Simulation summary

According to SOGGA11, Pb2CdSnSe2S2 in Pm (under biaxial strain of -1.6% in the (100) plane) has an average volume per atom of 25 Å³/atom.